Calculated properties

HSE06 ΔSCF on r²SCAN+rVV10 geometries run on α-quartz SiO2(0001) with a geminal silanol density of 9.7 nm⁻², C atom (in C8H26N4Sn; bonded to 3 H and N; one of 8 alike) of reacted Sn(NMe2)4 (turned into C8H26N4Sn (with H2 from the slab, on O)), coverage 0.70 per nm² (remark: its lab check passed, but had no case like this; other products may be lower) finished: core-level C 1s binding energy (from the vacuum level of the adsorbate-free surface, calibrated to one measured line) = 291.66 eV